Calculations on LaHfSbO₆ (P312) with r²SCAN yield a volume of 14.4 Å³/atom.

With PET-OMat-S (machine-learned potential), we obtain for V₂AlC (R3m) (remark: without LO-TO splitting) a highest zone-center phonon frequency of 698 cm-1.